Computed values

clean α-Al<sub>2</sub>O<sub>3</sub>(0001), surface Al atom (bonded to 3 O, and to O of the adsorbate; 0.4 Å above the adsorbate-free surface's top heavy atom) beside reacted acetylacetone (enol) (split into C5H7O2 (on Al) and H (on O)), surface concentration Γ = 0.73 nm⁻² by r²SCAN ΔSCF on r²SCAN+rVV10 geometries (remark: its calibration, in a metal, may not carry over; other products may be lower) => E<sub>B</sub>(Al 2p3/2) (adsorbate-free surface E<sub>vac</sub> = 0, calibrated to one experimental line) 78.60 eV